Simulation summary

amorphous Si2N2O, one H2O molecule, at one cell's bottleneck, in a ring of 6 Si, 4 N and 2 O atoms, centred 1.89 Å from the nearest atom of the undisturbed glass, closest contact H to O 1.29 Å, at the transition state
functional: r²SCAN+rVV10
remark: a learned potential made the glass; for the intact gas, which may also react with the glass
Bader charge of the molecule: -0.16 e
longest bond length in the molecule: 1.030 Å
largest displacement of an atom of the glass: 0.48 Å
strain energy of the glass: 2.59 eV